compound  system  functional  O-Al-O angle [degrees]
gaseous AlMe2(OAc)⁺  doublet, cation of: (acetato)dimethylaluminium  ωB97X-D3(BJ)  72